With DFT-LDA, we obtain for Sn7Pb6Si [R3m] (remark: doubtful: it includes the strain energy of another functional's geometry) a formation energy of 0.21 eV/atom.
Calculations on Ca$_{3}$Ni$_{2}$O$_{5}$ [Cmmm] with BEEF-vdW (remark: doubtful: it includes the strain energy of another functional's geometry) yield a formation energy of -2.07 eV/atom.
With r2SCAN meta-GGA, we obtain for Zr$_{6}$AgZn [Pm-3] a formation energy of -0.07 eV/atom.
With HSE06 hybrid DFT, we obtain for Y$_{2}$SnN [P6$_{3}$/mmc] (remark: doubtful: it includes the strain energy of another functional's geometry) a formation energy of -1.27 eV/atom.
Calculations on PtCo2PdNi4 [Pmmm] with DFT-LDA yield a formation energy of 0.02 eV/atom.
Calculations on Cs2AsGeH [P21/m] with rev-vdW-DF2 yield a formation energy of -0.34 eV/atom.
Calculations on TiWInC [P6$_{3}$mc] with r2SCAN meta-GGA yield a formation energy of -0.42 eV/atom.
With r2SCAN meta-GGA, we obtain for Al3S4 [C2/m] a formation energy of -1.04 eV/atom.
With DFT-LDA, we obtain for Ba$_{2}$In$_{7}$Sn [P-4m2] (remark: doubtful: it includes the strain energy of another functional's geometry) a formation energy of -0.45 eV/atom.
Calculations on PICl$_{6}$ [P-42$_{1}$m] with DFT-LDA (remark: doubtful: it includes the strain energy of another functional's geometry) yield a formation energy of -0.74 eV/atom.
With HSE06 hybrid DFT, we obtain for strontium hexafluoroplumbate (SrPbF$_{6}$) [R-3] (remark: doubtful: it includes the strain energy of another functional's geometry) a formation energy of -2.74 eV/atom.
Calculations on In6N4PAs [P3m1] with r2SCAN+D3(BJ) (remark: doubtful: it includes the strain energy of another functional's geometry) yield a formation energy of -0.05 eV/atom.